Calculated properties

r2SCAN + spin-orbit coupling predicts that hole-type charge carriers in Ba₇Bi₄O in C2/m, No. 12 (remark: The undoped crystal's own electrons and holes change the coefficient by 10 μV/K or more up to 10¹⁸ per cm³ at 600 K and up to 10¹⁹ at 900 K, and the second set's often at heavier doping and lower temperature too. Those values, of which some even have their sign reversed, hang on the gap, and on giving electrons and holes the same relaxation time. r2SCAN usually makes a gap too narrow. HSE06 gives these bands a gap of 1.09 eV) has a S (600 K, doping 1e+18 cm⁻³) of 683 uV/K, a S (600 K, doping 1e+19 cm⁻³) of 495 uV/K, a S (600 K, doping 1e+20 cm⁻³) of 297 uV/K and a S (600 K, doping 1e+21 cm⁻³) of 93 uV/K.